CoCu (11-20) (R-3m) (4.9 Å thick) was studied in DFT (PBEsol), where its net magnetic moment μ equals 0.86 μB per atom.

A (111)-cut slab of AlCu3 (thickness ~8 Å, Fe replacing the outermost Al atoms) was studied in DFT (PBE), where its net magnetic moment μ equals 0.40 μB per atom.

W2MoCrN4 (010) (Cm) (7.1 Å thick) was studied in DFT (PBE), where its net magnetic moment μ equals 0.13 μB per atom.

The (110) surface of Heusler Co2MnSi (Fm-3m) (3.9 Å film) was studied in DFT (PBE), where its net magnetic moment μ equals 1.14 μB per atom.

CoCuAl2 (P4/mmm) was studied in DFT (PBE), where its net magnetic moment μ equals 0.11 μB per atom.

Within DFT-LDA, a two-dimensional (2D) nanosheet of BiVP2Br2 (Pm) (1 layer thick) is found to have a net magnetic moment μ of 0.00 μB per atom.

Within DFT (PBEsol), Fe2Ni3 (100) (C2/m) (10.8 Å thick) is found to have a net magnetic moment μ of 1.51 μB per atom.

manganese disulfide (001) (Pa-3) (8.2 Å thick) was studied in DFT (PBE) (remark: doubtful), where its net magnetic moment μ equals 0.55 μB per atom.

EuCd2As2 (0001) (P-3m1) (21.3 Å thick) was studied in r2SCAN meta-GGA, where its net magnetic moment μ equals 1.40 μB per atom.

Na2MnCl4 (010) (Pbam) (11.8 Å thick) was studied in DFT (PBEsol), where its net magnetic moment μ equals 0.71 μB per atom.

Within RPBE, Mn2Sb (P4/nmm) (remark: not the ground state) is found to have a net magnetic moment μ of 1.75 μB per atom. Experimentally, it has a saturation moment per atom of 0.627 μB (tetragonal).

Within r2SCAN meta-GGA, the (100) surface of La2Co2O3Se2 (I4/mmm) (4.0 Å film) (remark: not the ground state) is found to have a net magnetic moment μ of 0.51 μB per atom.

Within DFT (PBEsol), a (100)-cut slab of Ni2MnGa (thickness ≈ 8 Å, indexed as {110} in the underlying tetragonal cell, Re substituted for the outermost Mn) is found to have a net magnetic moment μ of 0.57 μB per atom.

CaMn5S6 (100) (C2/m) (5.5 Å thick) was studied in DFT (PBE) (remark: not the ground state), where its net magnetic moment μ equals 1.84 μB per atom.

MoNiSi (110) (F-43m) (5.9 Å thick) was studied in DFT (PBE), where its net magnetic moment μ equals 0.20 μB per atom.

Within DFT (PBE), FeCo (Pm-3m) is found to have a net magnetic moment μ of 2.19 μB per atom. When it is measured, the saturation moment per atom is 2.4 μB (nearly complete atomic order).